First-principles data

Within HSE06 on r2SCAN geometries, a Ga atom (bonded to 5 O at 1.83 to 2.18 Å) in underdense amorphous InGaZnO4 of density 5.53 g/cm³ (defect-free, melt-quenched sample 2) (remark: such values missed their lab check; a learned potential made the glass) is found to have a quadrupole coupling C_Q of ⁷¹Ga of 21.6 MHz.